{"compound": "Zn0.375Cd0.625S0.25Se0.75/Cd0.125Mg0.875S0.5Se0.5, (001) orientation, at the in-plane lattice constant of InP", "method": "HSE06 with spin–orbit coupling", "conduction band offset of Cd0.125Mg0.875S0.5Se0.5 with respect to Zn0.375Cd0.625S0.25Se0.75 [eV]": 0.883, "valence band offset of Zn0.375Cd0.625S0.25Se0.75 with respect to Cd0.125Mg0.875S0.5Se0.5 [eV]": 0.781, "computed E_g(Zn0.375Cd0.625S0.25Se0.75) [eV]": 1.765, "computed E_g(Cd0.125Mg0.875S0.5Se0.5) [eV]": 3.429}
{"compound": "I41md NbP(001) on Pmc21 AlInN2(010) [wurtzite (10-10)]", "method": "r2SCAN+rVV10 with HSE06 band edges", "remark": "this method failed a lab check: a barrier's change between two metals on one substrate", "n-type SBH [eV]": 0.52, "p-type SBH [eV]": 2.00}